First-principles data

When the (001) ScCuBa2O3Te surface (P4/nmm, no. 129) is calculated with r2SCAN+rVV10, the semilocal ionisation energy is 2.05 eV and the semilocal electron affinity is 0.62 eV.

We ran r2SCAN+rVV10 on the (001) surface of Cs4Na3CaSbTe3 (C2/m) and found that its semilocal ionisation energy is 2.20 eV and its semilocal electron affinity is 0.31 eV.

When the (100) surface of TiNb6MoO20 (Pm) is calculated with r2SCAN+rVV10 (remark: from the mean of two faces 0.6 eV apart), the semilocal ionisation energy is 7.26 eV and the semilocal electron affinity is 5.29 eV.

When the (0001) CdClF surface (R-3m, no. 166) is calculated with r2SCAN+rVV10, the semilocal ionisation energy is 8.47 eV and the semilocal electron affinity is 4.78 eV.

When the (0001) InNHF surface (P-3m1, no. 164) is calculated with r2SCAN+rVV10, the semilocal ionisation energy is 7.04 eV and the semilocal electron affinity is 5.19 eV.

We ran r2SCAN+rVV10 on the (10-11) CuK5Sb2 surface (R-3m, no. 166) and found that its semilocal ionisation energy is 2.08 eV and its semilocal electron affinity is 0.75 eV.

We ran r2SCAN on the (001) Sc2Sr3O5Cl2 surface (I4/mmm, no. 139) and found that its semilocal ionisation energy is 6.02 eV and its semilocal electron affinity is 1.41 eV.

When the (001) MoVLiO6 surface (C2/m, no. 12) is calculated with r2SCAN+rVV10, the semilocal ionisation energy is 9.30 eV and the semilocal electron affinity is 6.38 eV.